DFT results

Formula & Symmetry & System & Functional & Result & observed \\
\hline
MgPtVO$_{4}$ & Imma & - & PBE+U & E$_{form}$ -1.94 eV/atom & - \\
PbP & - & sheet & HSE06 hybrid DFT & valence band maximum below the vacuum level 5.62 eV & - \\
HfZrTi2S8 & Pmm2 & - & DFT (PBEsol) & E$_{form}$ -1.13 eV/atom & - \\
In$_{2}$GaP$_{2}$As & Imm2 & +0.75% equibiaxial strain in (001) & DFT (PBE) & E(ε) − E(0) 0.750 meV per atom; half-trace of the in-plane stress tensor (compression negative) 0.656 GPa & - \\
SrV2B2O7 & R32 & - & PBE+U & mean atomic volume 16.0 Å^3/atom & - \\
SiBr4 & P21/c & -0.75% uniaxial strain along [001] & HSE06 hybrid DFT & calculated band gap 5.30 eV & - \\
WSiAs & P4/nmm & - & DFT (PBE) & C$_{33}$ 280.1 GPa; C$_{44}$ 94.98 GPa; Poisson's ratio (Hill) 0.291; longitudinal sound velocity v$_{l}$ (polycrystalline) 5.231 km s⁻¹; v$_{t}$ (polycrystal) 2.840 km s⁻¹; θ$_{D}$^el 377.1 K & - \\
MoSSe & Cm & pressure: 1 GPa & PBE+D3(BJ) & calculated minimum vertical band gap 1.135 eV & - \\
HfSiO$_{4}$ & Cmmm & -1.5% [001] uniaxial strain & DFT (PBE) & lowest zone-center optical phonon frequency (negative if imaginary) 151.4 1/cm & - \\
CoNiSi$_{2}$ & Pmn2$_{1}$ & +2% equibiaxial strain in (001) & DFT (PBEsol) & density of states N(E) averaged over approximately E$_{F}$ ± 0.2 eV 0.335 states/eV per atom; E(ε) − E(0) 9.262 meV per atom; half-trace of the in-plane stress tensor (compression negative) 6.349 GPa & - \\
FeB$_{3}$N$_{4}$ & P$\bar{6}$m2 & pressure: 1.5 GPa & vdW-DF-cx & density of states N(E) averaged over approximately E$_{F}$ ± 0.2 eV 0.154 states/eV per atom & - \\
KO3Cl & Pnma & - & DFT (PBEsol) & E$_{form}$ -0.85 eV/atom & KO3Cl (P21/m): formation enthalpy = -93.5 kcal/mol (298 K) \\
CoPt$_{2}$NiSi$_{4}$ & Pm & -2% [001] uniaxial strain & DFT (PBEsol) & mean atomic volume 13.1 Å^3/atom & - \\
OsBC & P-6m2 & on the lattice of CoBC & DFT (PBE) & mean nearest-neighbour (NN) spacing 1.850 Å; avg. NN distance at the Os site (12 neighbors) 2.390 Å & - \\
Ti$_{2}$TaRu$_{3}$ & P4/mmm & - & DFT-LDA & calculated band gap 0.00 eV & - \\
RuOCl$_{2}$ & - & atomically thin sheet & MS2 & density of states N(E) averaged over approximately E$_{F}$ ± 0.2 eV 0.253 states/eV per atom & - \\